Simulation summary

LDA predicts that In2GaNAs2 (Imm2) (+1.6% biaxial strain in the (010) plane) has a volume of 21.4 Å³ per atom.
GGA-PBEsol predicts that C3 Cr1 Ta2 (Immm, no. 71) has a volume of 10.3 Å³ per atom.